Calculated properties

## free-standing HfO$_2$ slab (parent phase: polar orthorhombic Pca21, orientation: (101), cation layers: 8), polar axis c, with 3 HCl taken up on each face per 36 Å² cell, faces named by its polarization as cut
r2SCAN+rVV10 results
remark: not checked against measurements; the film left that phase as it relaxed, and what it became depends on the search; sensitive to the arrangement of H; the k-mesh can miss a band edge
ionization potential of the positively poled surface: 7.65 eV
VBM depth below the vacuum level of the negative polar face: 7.93 eV
EA of the positively polarized surface: 3.26 eV
P− surface electron affinity: 3.54 eV
calculated electronic band gap (counting any surface states): 4.39 eV

## a free-standing (010) film of 6 cation layers cut from polar orthorhombic (Pca21) ZrO2, polar axis c, 1×2 cell, bare
one-shot HSE06 on r2SCAN+rVV10 orbitals and geometries results
remark: not checked against measurements; the k-mesh can miss a band edge
IE (higher-E$_{vac}$ face): 8.82 eV
ionization energy (IE) on the side with the lower vacuum energy: 8.12 eV
χ (face with higher E$_{vac}$): 3.55 eV
EA (lower-vacuum-level face): 2.85 eV
calculated electronic band gap (counting any surface states): 5.27 eV

## unsupported 3-cation-layer Hf$_{0.5}$Zr$_{0.5}$O$_2$ (100) slab cleaved from the monoclinic P21/c phase, Hf and Zr in alternate planes, bare
HSE06 on r2SCAN+rVV10 geometries results
remark: not checked against measurements; it may have no barrier to the lower form; only metastable; the k-mesh can miss a band edge
IE (higher-E$_{vac}$ face): 7.60 eV
ionization energy (IE) on the side with the lower vacuum energy: 6.39 eV
χ (face with higher E$_{vac}$): 3.41 eV
EA (lower-vacuum-level face): 2.19 eV
calculated electronic band gap (counting any surface states): 4.19 eV